{"compound": "monoclinic ZrO₂", "system": "pair made of a substitutional Mg impurity at the Zr site and a substitutional Hf impurity at the Zr site (Mg_Zr–Hf_Zr), charge -1, spin 1/2, about C1 symmetry, nucleus: Zr with 7 O at 2.05 to 2.26 Å, 4.73 Å from the atom with the most spin", "method": "r2SCAN on HSE06 geometries", "remark": "this charge is never the stable one", "⁹¹Zr quadrupole coupling constant C_Q [MHz]": -25.1, "spin density integrated over the atom's Voronoi cell [electrons]": 0.001}